Zn2Sn2Sb3As (space group C2), electrons / HSE06 + spin-orbit coupling / (PF/τ)_max (300 K) 5.2 ×10¹⁰ W/(m K² s) / (PF/τ)_max (600 K) 21 ×10¹⁰ W/(m K² s) / (PF/τ)_max (900 K) 46 ×10¹⁰ W/(m K² s)